r²SCAN run on Mn5Co3 (P4/mmm) finished: density = 7.68 g/cm³, energy above competing phases = 78 meV/atom, cohesive energy = 3.93 eV/atom, states at Fermi level = 0.55 per eV per atom
r²SCAN run on HgPd31La16B32C16 (I-42m) finished: density = 8.01 g/cm³, energy above competing phases = 49 meV/atom, cohesive energy = 5.87 eV/atom, states at Fermi level = 0.35 per eV per atom
r²SCAN run on Sn15Cu48Cr (Fmm2) finished: density = 9.08 g/cm³, energy above competing phases = 39 meV/atom, cohesive energy = 3.70 eV/atom, states at Fermi level = 0.27 per eV per atom
r2SCAN+rVV10 run on NbTeSe (R3m) finished: density = 6.65 g/cm³, energy above competing phases = 15 meV/atom, cohesive energy = 4.73 eV/atom, states at Fermi level = 0.40 per eV per atom
r²SCAN run on RuAuTe4 (P2/m) finished: density = 8.25 g/cm³, energy above competing phases = 57 meV/atom, cohesive energy = 3.31 eV/atom, states at Fermi level = 0.40 per eV per atom
r2SCAN+rVV10 run on Ti4VSn2Si (I4/mcm) finished: density = 6.23 g/cm³, energy above competing phases = 18 meV/atom, cohesive energy = 5.09 eV/atom, states at Fermi level = 0.71 per eV per atom
r²SCAN run on Al2IrFe (P4/mmm) finished: density = 9.62 g/cm³, energy above competing phases = 69 meV/atom, cohesive energy = 5.36 eV/atom, states at Fermi level = 0.43 per eV per atom
r2SCAN+rVV10 run on T′-CuLa2O4 (I4/mmm) finished: density = 6.77 g/cm³, energy above competing phases = -5 meV/atom, cohesive energy = 6.35 eV/atom [expt.: CuLa2O4 (Cmce): density 7.03 g/cm³ (single crystal, annealed in N2)]
r²SCAN run on SnNiP (Pbca) finished: density = 6.91 g/cm³, energy above competing phases = 42 meV/atom, cohesive energy = 4.05 eV/atom, states at Fermi level = 0.07 per eV per atom
r2SCAN+rVV10 run on SnAs2 (Pa-3) finished: density = 6.23 g/cm³, energy above competing phases = 23 meV/atom, cohesive energy = 3.24 eV/atom, states at Fermi level = 0.28 per eV per atom
r²SCAN run on Rh2NiHf (P4/mmm) finished: density = 12.86 g/cm³, energy above competing phases = 2 meV/atom, cohesive energy = 6.18 eV/atom, states at Fermi level = 0.75 per eV per atom
r²SCAN run on SnLi2N2 (I-42d) finished: density = 4.52 g/cm³, energy above competing phases = 8 meV/atom, cohesive energy = 3.57 eV/atom
PBEsol run on In7ZrV8O32 (C2/m) finished: density = 4.60 g/cm³, energy above competing phases = 27 meV/atom, states at Fermi level = 0.31 per eV per atom
r2SCAN+rVV10 run on In15AgSe16S8 (P1) finished: density = 4.31 g/cm³, energy above competing phases = 132 meV/atom, cohesive energy = 3.31 eV/atom
r²SCAN run on IrMn5 (Cmmm) finished: density = 9.20 g/cm³, energy above competing phases = 12 meV/atom, cohesive energy = 4.11 eV/atom, states at Fermi level = 0.40 per eV per atom
r2SCAN+rVV10 run on SnGa2I8 (C2/m), without spin polarization finished: density = 4.59 g/cm³, cohesive energy = 2.45 eV/atom
r2SCAN+U run on MnCaP2O7 (P-1) finished: density = 3.43 g/cm³, energy above competing phases = -6 meV/atom
r²SCAN run on ZnCdSe2 (I-42d) finished: density = 5.45 g/cm³, energy above competing phases = 5 meV/atom, cohesive energy = 2.70 eV/atom
r²SCAN run on HfSc2N2 (R-3m) finished: density = 6.95 g/cm³, energy above competing phases = 81 meV/atom, cohesive energy = 6.48 eV/atom, states at Fermi level = 0.37 per eV per atom
r²SCAN run on LaSn (Cmcm), no spin finished: density = 6.62 g/cm³, cohesive energy = 4.52 eV/atom, states at Fermi level = 0.724 per eV per atom
r²SCAN run on LaPd2Ga3 (P6/mmm) finished: density = 8.47 g/cm³, energy above competing phases = 20 meV/atom, cohesive energy = 4.24 eV/atom, states at Fermi level = 0.38 per eV per atom
r²SCAN run on AlFe8 (I4/mmm) finished: density = 7.34 g/cm³, energy above competing phases = 28 meV/atom, cohesive energy = 4.61 eV/atom, states at Fermi level = 0.62 per eV per atom
r2SCAN+rVV10 run on Zn5Ba (Cmcm) finished: density = 6.66 g/cm³, energy above competing phases = -43 meV/atom, cohesive energy = 2.03 eV/atom, states at Fermi level = 0.35 per eV per atom
r²SCAN run on BiPd2Th2 (P4/mbm) finished: density = 11.93 g/cm³, energy above competing phases = -3 meV/atom, cohesive energy = 5.33 eV/atom, states at Fermi level = 0.58 per eV per atom
r²SCAN run on Y3Ca (P6_3/mmc) finished: density = 3.64 g/cm³, energy above competing phases = 75 meV/atom, cohesive energy = 3.54 eV/atom, states at Fermi level = 0.79 per eV per atom
r2SCAN+rVV10 run on AsPO4 (Pnma) finished: density = 3.79 g/cm³, energy above competing phases = -88 meV/atom, cohesive energy = 4.92 eV/atom
r2SCAN+rVV10 run on La5Ge2Bi2 (Cmce) finished: density = 7.23 g/cm³, energy above competing phases = 31 meV/atom, cohesive energy = 4.88 eV/atom, states at Fermi level = 0.73 per eV per atom
r²SCAN run on Nb7Fe6 (R-3m) finished: density = 8.37 g/cm³, energy above competing phases = 10 meV/atom, cohesive energy = 5.63 eV/atom, states at Fermi level = 0.72 per eV per atom
r²SCAN run on Hf4In2CN (P-3m1) finished: density = 11.73 g/cm³, energy above competing phases = 3 meV/atom, cohesive energy = 6.31 eV/atom, states at Fermi level = 0.39 per eV per atom
r²SCAN run on chalcopyrite BeSiAs2 (I-42d) finished: density = 4.10 g/cm³, energy above competing phases = -118 meV/atom, cohesive energy = 3.85 eV/atom
r²SCAN run on ThNiSn (F-43m) finished: density = 9.63 g/cm³, energy above competing phases = -107 meV/atom, cohesive energy = 5.35 eV/atom
r²SCAN run on YSi2 (Cmcm) finished: density = 3.97 g/cm³, energy above competing phases = 131 meV/atom, cohesive energy = 5.00 eV/atom, states at Fermi level = 0.44 per eV per atom [expt.: YSi2 (phase not stated): density 4.35 g/cm³ (pycnometry)]